DFT results

Within PET-OMat-S (machine-learned potential), Pb$_{2}$Sn$_{2}$Se$_{2}$STe [Cm] ((001)-plane biaxial strain: +3%) is found to have an E$_{strain}$ of 7.773 meV atom⁻¹ and an average in-plane stress (tensile positive) of 1.334 GPa.
Fr$_{2}$CdH$_{4}$ (francium cadmium hydride) [I4/mmm] (+3.6% shear, axes [001] and [110]) was studied in r2SCAN+D3(BJ), where its E$_{strain}$ equals 0.568 meV atom⁻¹ and its shear stress σ$_{s}$ equals 0.249 GPa.